First-principles data

Within rMS-RPBEl, a 2D sheet of ordered CdSe0.5Te0.5 is found to have a near-Fermi-level density of states (DOS, window half-width ≈ 0.2 eV) of 0.210 states/eV per atom.